Computed values

DFT (r2SCAN) predicts that Er4NiGa12 (space group Im-3m) has a plasma frequency of 3.34 eV, a rms Fermi velocity of 6.43 ×10⁵ m/s and a resistivity times mean free path of 30.6 ×10⁻¹⁶ Ω m². hybrid DFT (HSE06) gives GaOF (space group P2_1/c) a calculated least direct gap of 5.05 eV and a calculated band gap with spin-orbit coupling of 4.95 eV.